Simulation summary

r2SCAN run on Be2GaGeSiN5 (space group No. 21), (101) facet finished: surface energy per unit area = 2.3 J/m^2
r2SCAN run on Co3Cu6Ag2Au2Al6 (space group No. 139) (remark: the magnetic order is undecided) finished: site magnetic moment (max.) = 0.82 μ_B, magnetisation μ0M = 0.03 T, magnitude of the spin polarisation P at the Fermi energy = 6 %, energy of the lowest non-ferromagnetic order relative to the ferromagnetic state = -2 meV per magnetic atom
LDA run on Ta3Be2Si (space group No. 63) finished: crystallographic density Dx = 12.39 g/cm³, signed distance to the hull of all other phases (positive above) = -5 meV per atom, electronic density of states at the Fermi level N(EF) = 0.33 per eV per atom
r2SCAN+rVV10 run on Sn2Ta2O7 (space group No. 1) finished: ΔHf = -2.5 eV atom⁻¹